DFT results

* quartz (silica) (space group #154), B_Si-Va_O associate, charge 0, spin 1/2, about C1 symmetry, nucleus: O with 1 B at 1.36 Å and 1 Si at 1.62 Å, 3.55 Å from the atom with the most spin: HSE06 site-projected net spin of p character (PAW sphere) 0.006 electrons
* HfO₂ (hafnia) (space group #29), Hᵢ-Hᵢ associate, charge +1, spin 1/2, about C1 symmetry, nucleus: O with 1 H at 1.04 Å and 3 Hf at 2.11 to 2.32 Å, 1.04 Å from the atom with the most spin: HSE06 (remark: this charge is never the stable one; the electron may be partly the host's own) site-projected net spin of p character (PAW sphere) 0.072 electrons
* alpha-aluminum oxide, C_O-N_O associate, charge +2, spin 1/2, about C1 symmetry, nucleus: O with 4 Al at 1.84 to 1.96 Å, 2.64 Å from the atom with the most spin: HSE06 site-projected net spin of p character (PAW sphere) 0.019 electrons